Calculated properties

Compound	Symmetry	System	Functional	Remark	Result
Nb2Ni7	C2/m, monoclinic	vanadium dopant on a niobium site, doped with 12.5% vanadium	DFT (PBEsol)	-	electronic density of states near the Fermi level (within about 0.4 eV) 0.933 states/eV per atom
CrV2S4	P-1, triclinic	-	hybrid DFT (HSE06)	doubtful: the cell isn't fully relaxed	electronic density of states near the Fermi level (within about 0.4 eV) 0.128 states/eV per atom; spin polarization near EF -31.72 %; maximum site-projected spin moment 2.949 μ_B